Computed values

crystal; system; theory; remark; ¹⁷O quadrupolar coupling constant C_Q [MHz]
melt-quenched amorphous InGaZnO4 (quench rate 270 K/ps); O atom (bonded to 1 In, 1 Ga and 1 Zn at 1.92 to 2.08 Å), melt-quench model no. 2, without defects; HSE06 on r²SCAN geometries; "such values missed their lab check; a learned potential made the glass"; -4.57